DFT results

H_i in amorphous InGaZnO4 with a low mass density of 4.75 g/cm³, structure 5, 168 atoms per cell, E_F = E_C, μ = ½E(H2) by HSE06 (relaxed in HSE06) (remark: a learned potential made the glass; the activation energy is too high, to judge by measurements) -> E_f + E_m (lowest formation energy, long-range migration barrier), q = +1 0.78 eV